Simulation summary

corundum (Al2O3), interstitial Br (Br_{i}), in the most stable geometry along its diffusion pathway; r²SCAN (remark: not checked against measurements); lowest principal value of the force dipole tensor at defect charge q = -1, Fermi level at the top of the valence band (positive when it dilates the crystal): 28.0 eV; median eigenvalue of Pij for q = -1 and EF = Ev (positive = lattice expansion): 45.6 eV; elastic dipole tensor, max. principal value (q = -1, EF at VBM, > 0 for expansion): 61.8 eV
the reaction MoO2Cl2* + SiH3* → MoO2Cl* + SiH3Cl* on Mo(321); harmonic transition-state theory on r²SCAN+rVV10//rev-vdW-DF2 (remark: the same calculation in rev-vdW-DF2 missed its lab check on barriers; only an estimate, as no saddle converged; further bonds break past the saddle); base-10 logarithm of the per-site forward rate constant in s⁻¹ at 200 °C and unit coverages: -5.6; base-10 logarithm of the per-site forward rate constant in s⁻¹ at 300 °C and unit coverages: -2.1; base-10 logarithm of the per-site forward rate constant in s⁻¹ at 400 °C and unit coverages: 0.4; log10 of the backward rate constant in site⁻¹ s⁻¹ at 300 °C and unit coverages: 9.0